Computed values

BaCu6Ge2S8 (Pbcm), v(Cu), site 8e, (x, y, z) = (0.44, 0.59, 0.55), μ limit with the lowest defect E_form | r2SCAN with HSE06 band edges | defect formation energy ΔH_D,q (q = 0, E_F = E_V) 1.09 eV | defect formation energy ΔH_D,q (q = -1, E_F = E_V) 1.18 eV
rhombohedral CNi3, (0001) facet, terminated by 3 Ni over C and, on the other side, terminated by C over 3 Ni | r²SCAN | mean surface energy γ 2.43 J/m^2 | mean surface stress (f_xx + f_yy)/2 (tension positive) 2.7 N/m
gallium nitride (GaN), Sn(Ga)-Mn(Ga) associate | r²SCAN | (+2/+1) CTL above the VBM 0.36 eV | (+1/0) CTL above the VBM 1.03 eV
GeHg2O4 (Fddd), H(i) | DD-RSH-CAM | (+1/0) CTL above the VBM 3.13 eV | (+1/0) CTL below the CBM 0.04 eV
Mn-Ir compound MnIr8 (I4/mmm), (301) facet, terminated by MnIr8 over MnIr8 | r²SCAN | on-site magnetic moment μ of the outermost Ir atoms 0.20 μB | on-site magnetic moment μ of the outermost Mn atoms 3.93 μB
3R-MoSSe (R3m), H(i) | r2SCAN+rVV10 with HSE06 band edges (remark: further charges may be stable) | (+1/0) CTL above the VBM 0.95 eV | (+1/0) CTL below the CBM 0.43 eV
Ca-Rh-Ga compound Ca3Rh2Ga3 (Pnma), v(Rh)^×, rhodium chemical potential at its upper limit | r²SCAN | defect formation enthalpy ΔH_f 2.27 eV
Mg-Ag compound Mg3Ag4 (I4/mmm), (101) facet, terminated by half a layer of Mg over Mg and Ag | r²SCAN | work function 3.68 eV
barium manganese iridium oxide (Ba2MnIr3O12) (R-3m), (11-20) facet, terminated by half a layer of O over half a layer of Ir, half a layer of O and Ba2MnIrO4 | r²SCAN | on-site magnetic moment μ of the outermost Ir atoms 0.23 μB | on-site magnetic moment μ of the outermost Mn atoms 2.44 μB
GeK4Se4 (P-43n), H(i), Δμ at the growth limit of lowest defect ΔH_f | r2SCAN+rVV10 with HSE06 band edges | defect formation energy ΔH_D,q (q = +1, E_F = E_V) 0.08 eV | defect formation energy ΔH_D,q (q = 0, E_F = E_V) 2.14 eV | defect formation energy ΔH_D,q (q = -1, E_F = E_V) 4.48 eV
silver beryllium tin selenide (Ag2BeSnSe4) (I-4), N(Se), Δμ at the growth limit of lowest defect ΔH_f | r2SCAN+rVV10 with HSE06 band edges | formation energy with the Fermi level at midgap 2.78 eV
scandium cobalt silicide (ScCoSi) (Pnma), (100) facet, terminated by Sc over Co | r²SCAN | direction-averaged surface stress (tensile positive) 2.0 N/m
AlTiN2 (P4/mmm), Al and Ti on each other's sites, charge: 0 | r²SCAN | energy cost of swapping two nearby atoms -1.42 eV
Nd-Ni-Cd compound NdNi4Cd (F-43m), (100) facet, terminated by half a layer of Cd over 2 Ni | r²SCAN | direction-averaged surface stress (tensile positive) 1.3 N/m
CaGe2O5 (Pbam), La(Ca) | HSE | (+1/0) CTL above the VBM 4.83 eV | (+1/0) CTL below the CBM 0.04 eV
BMg3N3 (P63/mmc), v(N)^×, Wyckoff position 2c at (1/3, 2/3, 0.25), N-rich limit | r²SCAN | formation energy without structural relaxation 4.28 eV